First-principles data

- amorphous InGaZnO4 generated with a cooling rate of 3 K/ps, Ga atom (bonded to 4 O at 1.80 to 1.90 Å) (the higher in coupling of 2 such), defect-free, quenched sample 1: HSE06 on r²SCAN geometries (remark: such values missed their lab check; a learned potential made the glass) ⁷¹Ga quadrupole coupling constant (C_Q) 20.4 MHz